compound, theory, shortest C–Mo bond length between adsorbate and surface [Å], shortest H–Mo bond length between adsorbate and surface [Å], d_C–H of the adsorbed species [Å], longest C-C bond length in the adsorbate [Å]
CHCHCHCHCHCH adsorbed on Mo(110), rev-vdW-DF2, 2.17, 2.08, 1.15, 1.48